Computed values

- HfSc₂N₃ [P-3m1], P-on-N substitution (next to 3 Hf and 3 Sc), 1 in 12: LDA density of states N(E) averaged over approximately EF ± 0.4 eV 0.190 states/eV per atom
- RhNi₃Mo₄Ti₈ [Pm-3m]: r²SCAN density of states N(E) averaged over approximately EF ± 0.4 eV 0.562 states/eV per atom, energy relative to the composition-weighted average of Ti₂MoNi and Ti₂MoRh in their Fm-3m forms -4.491 meV per atom